DFT results

a-InGaZnO4 (cooling rate 3 K/ps), O atom (bonded to 1 In, 2 Ga and 1 Zn; 3.70 Å from the defect) at an O vacancy (charge +2; the missing O was bonded to 3 In; nearest metals In at 1.9 Å, In at 2.3 Å, In at 2.3 Å, Ga at 3.0 Å and Ga at 3.5 Å) / DFT (r2SCAN) (remark: not checked against measurements; a learned potential made the glass; without the cell's charged background, about 0.2 eV higher per unit of positive charge; with the core hole its sign may differ) / initial-state O 1s binding-energy shift (relative to its element's mean in the defect-free film) 0.82 eV / initial-state O 1s binding-energy shift (relative to the same atom without the defect) 0.36 eV